First-principles data

formula  space group  system  functional  remark  substitution energy [eV]
monoclinic SnZrSe4  P2/m  bismuth substituting for tin (Bi(Sn)), 1 in every 4 substituted  PBE+D3(BJ)  -  0.32
trigonal GaIn2As2Sb  P3m1  silicon substituting for arsenic (Si(As)) (next to 4 In), 1 in every 8 substituted  DFT-PBE  -  1.11
trigonal Cd2SSe  P3m1  phosphorus substituting for selenium (P(Se)), 1 in every 9 substituted  DFT-PBEsol  -  2.05
monoclinic SnGeSiN4  Pm  bismuth substituting for tin (Bi(Sn)) (site 1 of 2), 1 in every 4 substituted  DFT-PBEsol  -  2.97
W2Mo2Te5SSe2  Cm  Sb substituting for Te (site 4 of 5), 1 in 10  rVV10  -  1.10
HfZrSi2O8  I-4  N substituting for O (site 1 of 2), 1 in 16  DFT-PBEsol  -  4.97
fcc Ti  -  manganese at a substitutional site (Mn(Ti)), 1 in every 27 substituted  PET-OMat-S (machine-learned potential)  -  0.47
trigonal ZrN  P-3m1  oxygen substituting for nitrogen (O(N)), 1 in every 18 substituted  SCAN  doubtful: it includes the strain energy of another functional's geometry  -1.61